Relaxed structures from a DFT study of these cases:
- bulk wurtzite ZnO; stress-free
- bulk rock-salt TiC; stress-free
- a shorted capacitor of wurtzite ZnO (0001) between Ti-ended TiC(111) electrodes; 8 cation planes thick, rock-salt TiC strained to fit the film, single domain

They can include metastable forms, forms that only their symmetry keeps from distorting, and reference structures, such as a clean host or a free molecule. Many lattices were held, and may come from another functional. Learned potentials proposed many of the starting structures, and made any amorphous part.

A periodic stack of film and electrode (3 C, 8 O, 4 Ti and 8 Zn atoms), relaxed in r2SCAN+rVV10 with its third lattice vector free:
23
Lattice="3.2273 0 0 -1.6136 2.7949 0 -1.4828 0.9702 30.4258" pbc="T T T"
O 1.523 2.788 1.893
Zn 1.523 0.925 2.595
O 1.541 0.922 4.534
Zn -1.687 2.785 5.209
O -1.662 2.798 7.157
Zn 1.566 0.935 7.821
O 1.573 0.946 9.772
Zn -1.655 2.81 10.431
O -1.647 2.82 12.384
Zn 1.581 0.957 13.042
O 1.582 0.962 14.992
Zn -1.643 2.826 15.756
Zn 0.023 1.927 17.708
O 0.011 1.9 19.648
Ti -1.606 2.836 20.714
C 1.625 0.968 21.828
Ti 0.012 1.898 23.102
C -1.599 2.829 24.292
Ti 1.628 0.963 25.432
C 0.015 1.895 26.813
Ti -1.598 2.829 27.72
O -1.587 2.833 29.674
Zn 1.641 0.971 30.401
